Simulation summary

Sr on Hf's site in monoclinic HfO2 (space group P21/c) (charge -1, spin 1/2, about C1 symmetry, nucleus: Hf with 7 O at 2.04 to 2.23 Å, 6.77 Å from the atom with the most spin) was studied in PBEsol on HSE06 geometries (remark: this charge is never the stable one; the isotropic part lacks core polarization), where its isotropic hyperfine coupling constant of ¹⁷⁷Hf equals 2.98 MHz and its ¹⁷⁷Hf dipolar HFC A<sub>dip</sub> (A∥ = A<sub>iso</sub> + 2A_dip) equals 0.45 MHz. A C atom (in a molecule with no bond to the surface; bonded to H and 2 N) of intact adsorbed imidazole on Si(100)-(2×1) with one OH and one H coadsorbed on each dimer in a non-alternating arrangement along the row (at a coverage of 0.85/nm²) was studied in PBEsol ΔSCF on r²SCAN+rVV10 geometries (remark: not checked against measurements; the surface is metastable, as it has a lower form), where its core-level C 1s binding-energy shift (relative to C bonded to H and 2 N in gaseous imidazole) equals -0.50 eV. An O atom (bonded to 3 In and 1 Ga; 2.86 Å from the defect) at an O vacancy holding one H (charge -1; as H on metal; the missing O was bonded to 2 In and 2 Ga; nearest metals Ga at 1.9 Å, In at 2.1 Å, In at 2.2 Å, Ga at 2.3 Å and Ga at 3.6 Å) in amorphous In-Ga mixed oxide with a molar In-to-Ga ratio of 1:1 was studied in LAK on r²SCAN geometries (remark: such values missed their lab check; a learned potential made the glass; metals trap two of the electrons, and in HSE06 such forms are almost never as stable as charge +1; the sign means little, as η is near 1), where its NQCC C_Q for ¹⁷O equals 1.45 MHz. An O atom (bonded to 2 In, 1 Ga and 1 Zn; 3.56 Å from the defect) at an O vacancy with one H 2.8 Å away (charge -1; as H on metal; the missing O was bonded to 3 In; the metals nearest to the vacant site are In at 1.6 Å, In at 1.8 Å, In at 2.3 Å, In at 3.2 Å and Ga at 3.6 Å) in amorphous In-Ga-Zn oxide (In:Ga:Zn = 3:1:1) was studied in r²SCAN (remark: such values missed their lab check; a learned potential made the glass; it may ionize in a larger cell; metals trap two of the electrons, and in HSE06 such forms are almost never as stable as charge +1; the sign means little, as η is near 1), where its NQCC C_Q for ¹⁷O equals 2.86 MHz and its quadrupole asymmetry parameter η equals 0.97. Within G0W0@ωB97X-D3(BJ)//ωB97X-D3(BJ), gaseous SnMe2(NMe2) (name: (dimethylamido)dimethyltin) (remark: not checked against measurements) is found to have an E<sub>B</sub> of occupied level 13 (numbered from the HOMO, degenerate levels grouped) of 14.9 eV, an E<sub>B</sub> of occupied level 14 (numbered from the HOMO, degenerate levels grouped) of 15.2 eV, an E<sub>B</sub> of occupied level 15 (numbered from the HOMO, degenerate levels grouped) of 16.1 eV, an E<sub>B</sub> of occupied level 16 (numbered from the HOMO, degenerate levels grouped) of 19.9 eV, an E<sub>B</sub> of occupied level 17 (numbered from the HOMO, degenerate levels grouped) of 21.9 eV and an E<sub>B</sub> of occupied level 18 (numbered from the HOMO, degenerate levels grouped) of 22.2 eV. Within DD-RSH-CAM, Rh on Sc's site in cubic Sc2O3 (space group Ia-3) (on the 8a site with 6 O neighbours at a mean 2.12 Å) (remark: less sure for a partly filled d or f shell; the host's gap may be too wide) is found to have a (+1/+2) CTL above the VBM of 1.24 eV, a (+1/+2) CTL below the CBM of 6.04 eV, a (0/+1) CTL above the VBM of 2.25 eV, a (0/+1) CTL below the CBM of 5.02 eV, a (-1/0) CTL above the VBM of 4.71 eV and a (-1/0) CTL below the CBM of 2.57 eV. Within LAK on r²SCAN geometries, an O atom (bonded to 2 In and 2 Zn; 2.88 Å from the defect) at an O vacancy holding one H (charge -1; as H on metal; the missing O was bonded to 1 In, 1 Ga and 1 Zn; nearest metals Zn at 1.7 Å, Ga at 1.7 Å, In at 2.3 Å, In at 2.8 Å and Zn at 3.2 Å) in amorphous indium gallium zinc oxide with an atomic ratio of In:Ga:Zn = 2:1:3 (remark: such values missed their lab check; a learned potential made the glass; it may ionize in a larger cell; metals trap two of the electrons, and in HSE06 such forms are almost never as stable as charge +1; the sign means little, as η is near 1) is found to have a NQCC C_Q for ¹⁷O of -2.37 MHz. Within DD-PBE0 on HSE06 geometries, a defect pair of a vacancy on the oxygen sublattice and a hydrogen interstitial defect in θ-Al<sub>2</sub>O<sub>3</sub> (0 charge state, spin-1/2, at the O site with 3 Al neighbors at an average distance of 1.79 Å, near-Cs symmetry) (remark: this charge is never the stable one) is found to have a total aluminum spin population of 0.56 electrons, a total hydrogen spin population of 0.19 electrons and a total oxygen spin population of 0.25 electrons. Within HSE06 + transition-state theory with a kT/h prefactor, a regular Si-O bond near the interface of monoclinic HfO2(001) on amorphous SiO2 (0.6 Å into the amorphous SiO2 from interface 1, total charge 0, reaction: Si-O + a free H atom → Si• + H-O) (remark: one path at one site in one model; the bonds that change differ from those named; the path may cross electronic states; not checked against measurements) is found to have a log10 k<sub>f</sub> (k<sub>f</sub> in s⁻¹, ZPE-corrected) at 125 °C of 4.9, a log10 k<sub>f</sub> (k<sub>f</sub> in s⁻¹, ZPE-corrected) at 400 °C of 8.4, a base-10 logarithm of the reverse rate constant (s⁻¹) including zero-point energy at 125 °C of 9.1 and a base-10 logarithm of the reverse rate constant (s⁻¹) including zero-point energy at 400 °C of 10.9. a supported Sn_6 cluster on a single layer of MoTe<sub>2</sub> (lowest-energy isomer identified, without surface reaction) was studied in GGA-PBEsol (remark: the same calculation in r2SCAN+rVV10 missed its lab check), where its binding energy per atom relative to isolated adatoms (positive = bound) equals 1.71 eV, its detachment energy of one atom to an isolated adatom equals 2.44 eV, its E_4 + E_2 − E<sub>N</sub> (adsorbed clusters, N the total number of atoms) equals 2.72 eV and its E_3 + E_3 − E<sub>N</sub> (adsorbed clusters, N the total number of atoms) equals 2.71 eV. Within HSE06 on r²SCAN geometries, a Ga atom (with a share of the trapped electrons; neighbours O at 1.87, 1.91 and 1.98 Å; nearest metal Zn at 2.37 Å; 2.91 Å from the defect) at interstitial H (charge -1; as a hydroxyl; nearest metals Zn at 2.3 Å, Zn at 2.4 Å, Zn at 2.4 Å, Zn at 2.7 Å and Ga at 2.9 Å) in amorphous Ga-Zn oxide (Ga:Zn = 1:2) (remark: such values missed their lab check; a learned potential made the glass; it may ionize in a larger cell; metals trap two of the electrons, and in HSE06 such forms are almost never as stable as charge +1; includes a lasting rearrangement of the glass) is found to have a ⁷¹Ga quadrupolar coupling constant C_Q of 17.0 MHz and a quadrupole asymmetry parameter η of 0.78. Nitrogen on the selenium site in antimonselite (Sb<sub>2</sub>Se<sub>3</sub>) (Wyckoff position 4c, 3-fold coordinated by Sb, mean distance 2.87 Å, elemental reservoirs) was studied in rev-vdW-DF2 with HSE06 band edges (remark: not checked against measurements), where its ΔH<sub>f</sub> (E<sub>F</sub> = E<sub>VBM</sub> + E<sub>g</sub>/2) equals 2.02 eV and its defect charge state q (E<sub>F</sub> at midgap) equals -1 e. Within LDA, a bilayer of α-In<sub>2</sub>Se<sub>3</sub>-type In<sub>2</sub>S<sub>3</sub> (fourfold side down) on α-In<sub>2</sub>Se<sub>3</sub>-type In<sub>2</sub>S<sub>3</sub> (fourfold side up) sliding from AcBbA BcCaB to AcBbA CaAbC stacking (1 GPa pressure applied perpendicular to the layers, first letter is the lowest site, anion sites in capitals) (remark: not checked against measurements; a layer's own planes slip at some shifts, so it may keep its form only by symmetry) is found to have an in-plane lattice parameter a constrained to the monolayer value of 3.824 Å, a change in the electrostatic potential step (top vacuum minus bottom vacuum) of -20.8 mV, a half the magnitude of the change in 2D out-of-plane polarization on switching of 0.092 pC/m and a max. interlayer shear stress of 582 MPa. Within optB88-vdW//rev-vdW-DF2, the reaction Mo(PhMe)2* → Mo(PhMe)* + PhMe* on Mo(110) precovered with 9.1 O per nm² (1.75 nm² cell) (remark: the same calculation in rev-vdW-DF2 missed its lab check on clean surfaces' barriers; the barrier may be too high, as the path starts above the reactants' lowest state; the path may rise further; any barrier to entering the layer is left out; only an estimate, as no saddle converged) is found to have an E<sub>a</sub>,app (from the gas-phase reactant) of -0.01 eV. the gas-phase dissociation V(O)Et3⁺ (rearranged) → V(O)Et2 + C2H5⁺ was studied in ωB97M-V//ωB97X-D3(BJ) (remark: not checked against measurements), where its energy of dissociation at 0 K equals 3.70 eV. Ge/InAs(110) (single adatom, bare surface) was studied in transition-state theory on PBEsol with r²SCAN+rVV10's prefactor (remark: the same calculation in r2SCAN+rVV10 missed its lab check on barriers), where its jump rate per path in the next-easiest direction after the easiest at 25 °C equals 0.061 s⁻¹, its jump rate per path in the next-easiest direction after the easiest at 100 °C equals 41 s⁻¹, its jump rate per path in the next-easiest direction after the easiest at 250 °C equals 67000 s⁻¹ and its jump rate per path in the next-easiest direction after the easiest at 400 °C equals 4.1e+06 s⁻¹.